Computed values

## strontium calcium silicide (SrCaSi) (F-43m), (110) slab, 10.4 Å film
r2SCAN results
electron affinity χ: 2.5 eV

## I6KMnSb(11-20) surface (P312), 15.1 Å film
PBEsol results
electron affinity χ: 4.0 eV

## magnesium cadmium zinc sulfide (MgCd2Zn2S5) (Cm), (010) slab, 5.9 Å film
HSE06 results
electron affinity χ: 3.3 eV

## InSb3Se6(010) surface (P21/m), 8.2 Å film
optB86b-vdW results
electron affinity χ: 4.2 eV

## Ca2HfO4 (Pbam), (100) surface, 5.7 Å film
r2SCAN results
electron affinity χ: 2.9 eV

## silver zinc gallium oxide (AgZn2GaO4) (I-42m), (100) slab, 12.0 Å film
HSE06 results
electron affinity χ: 5.8 eV

## Mg2Pb2SnS5 (R3m), (11-20) surface, 7.9 Å film
HSE06 results
remark: doubtful: the cells may differ in a second way, such as a distortion that only some of them made, so their differences needn't come from the stated change
electron affinity χ: 2.9 eV

## rubidium cadmium oxide (Rb2CdO2) (Pbcn), (010) slab, 9.5 Å film
HSE06 results
electron affinity χ: 1.8 eV

## In2ZrSe3 (P21/m), sheet, 1 layer
HSE06 results
electron affinity χ: 3.8 eV

## Ga2SeSi(110) surface (I-42d), 4.0 Å film
HISS results
electron affinity χ: 3.7 eV

## potassium strontium ruthenium oxide (KSr2RuO5) (Immm), (010) slab, 6.1 Å film
HSE06 results
remark: not the ground state
electron affinity χ: 3.1 eV

## BiGeSbTe4 (Pm), two-dimensional crystal, 2 layers
r²SCAN+rVV10 results
remark: doubtful
electron affinity χ: 5.3 eV

## AsIn4P3, slab model of the (11-20) surface, about 10 Å thick ({110} on the underlying cubic axes), with Sb for the outermost As
r²SCAN+D4 results
electron affinity χ: 4.0 eV

## O6SbScSr2, slab model of the (010) surface, about 11 Å thick, with Se for the outermost O
PBEsol results
electron affinity χ: 5.3 eV

## Ga2SSe2(010) surface (Cm), 11.3 Å film
PBEsol results
electron affinity χ: 4.2 eV

## lithium magnesium titanium oxide (Li2MgTiO4) (I-4m2), (100) slab, 6.0 Å film
HSEsol results
electron affinity χ: 3.1 eV